First-principles data

MACE-MPA-0 (machine-learned potential) run on cubic Zr3CeO8 in Pm-3m (remark: doubtful: the cell and its end members may not have kept one structure) finished: energy of mixing from CeO2 and ZrO2 in the Fm-3m structure = 17.22 meV/atom
PBEsol run on cubic ZrCe3O8 in Pm-3m (remark: doubtful: the cell and its end members may not have kept one structure) finished: energy of mixing from CeO2 and ZrO2 in the Fm-3m structure = 31.39 meV/atom